DFT results

| crystal | system | method | remark | core-level Mo 3d5/2 binding energy (from the Fermi level, calibrated to one measured line) [eV] | core-level Mo 3d5/2 binding-energy shift (relative to the substrate's own line) [eV] |
|---|---|---|---|---|---|
| bare Mo(110) | surface Mo atom (bonded to 10 Mo, and to C and Hf of the adsorbate; level with the adsorbate-free surface's top heavy atom; one of 2 alike) beside intact adsorbed HfCp2Me2, coverage 0.89 per nm² | PBEsol ΔSCF on r2SCAN+rVV10 geometries | its lab check passed, but had no case like this; partly dissociated, with a bond stretched by over 18%; at best metastable, as a reacted form is lower | 227.60 | -0.30 |